DFT results

We ran r²SCAN-L on Sc2S (space group P4/nmm) (-0.75% biaxial strain in the (100) plane) and found that its DOS near E$_F$ (about ±0.2 eV) is 0.769 states/eV per atom, its strain energy is 1.141 meV/atom and its mean in-plane stress (negative in compression) is -1.036 GPa.
When K$_3$ScCl$_6$ (space group R$\bar{3}$) is calculated with HSE12, the second-order elastic constant C$_{33}$ is 22.97 GPa, the second-order elastic constant C$_{44}$ is 7.08 GPa, the ν$_H$ is 0.311, the longitudinal acoustic velocity (polycrystalline average) is 3.594 km s⁻¹, the v$_t$ (polycrystal) is 1.881 km s⁻¹ and the Debye temperature Θ$_D$ from the average sound velocity is 199.4 K.
When Fe$_2$Co$_3$Ge (space group P$\bar{3}$m1) (under uniaxial strain of -2% in the [0001] direction) is calculated with r²SCAN+rVV10, the magnetization M is 1.82 μB per atom.
When potassium hydrogen sulfide (KHS) (space group P2$_1$/m) is calculated with r2SCAN, the computed band gap is 3.91 eV.
We ran ωB97X on Na2CuAg3Cl6 (space group C2) (-3.6% biaxial strain in the (100) plane, other dimensions held) and found that its computed minimum direct band gap is 7.570 eV.
We ran PBEsol on Cs$_2$ThPbSeS$_3$ (space group Pm) and found that its ε(0) is 17.9.
We ran HSE06+D3(BJ) on 1T-hafnium disulfide ([1$\bar{1}$00]–[11$\bar{2}$0] shear strain: +2.4%) and found that its computed band gap is 1.79 eV. In the lab, unstrained HfS2 (P-3m1) shows a band gap of 2.0 eV (indirect).
When MgLu$_2$GeO$_6$ (space group R3) (biaxial ε$_∥$ = -1.2%, (0001) plane) is calculated with PBEsol, the V/N is 11.0 Å^3/atom.